Computed values

| crystal | symmetry | system | functional | remark | result |
|---|---|---|---|---|---|
| interstitial O in a stack of amorphous HfO2 and amorphous SiO2 between TiN(001) electrodes with 1.7 more O per nm² | - | 3.2 Å inside the electrode from interface 1 (with the amorphous HfO2), 8.6×10¹³ per cm² | hybrid DFT (HSE06) | one site in one model | QTAIM atomic charge of O -1.21 e |
| zinc-blende BP | F-43m | O interstitial | DFT (r2SCAN) | - | QTAIM charge of the O atom with the defect in the 0 charge state -1.64 e |